First-principles data

Within DFT-PBEsol, Ge substituting for Si in TiSi in Cmmm (under +1.2% of biaxial strain in the (100) plane, 12.5% Ge) is found to have a lattice parameter along the a axis of 3.595 angstrom, a unit cell dimension b of 4.176 angstrom, a unit cell dimension c of 3.831 angstrom, a mean distance between the dopant and its 12 nearest neighbours of 2.760 angstrom and an atomic volume change ΔΩ/Ω0 of 0.667 %.